Simulation summary

Compound, Theory, Remark, "Constant-volume specific heat (harmonic approximation, 500 K) [J/g·K]", "Constant-volume specific heat (harmonic approximation, 600 K) [J/g·K]"
a-Ge50Si20S30, r2SCAN+rVV10, a learned potential made the glass, 0.462, 0.468
a-Si0.84Ba0.06Al0.05B0.05O1.328N0.375, r2SCAN+rVV10, a learned potential made the glass, 0.877, 0.936
Co44Fe43B13 metallic glass, r²SCAN, a learned potential made the glass, 0.464, 0.471
amorphous 46.6Ga2O3-36.6SiO2-6.1In2O3-10.7ZnO (mol%), r2SCAN+rVV10, a learned potential made the glass, 0.625, 0.653